Simulation summary

At the BKS (force field) level, alpha-quartz silicon(IV) oxide (P3221, no. 154) shows an energy difference ΔE with respect to the P212121 phase of -56.81 meV per atom.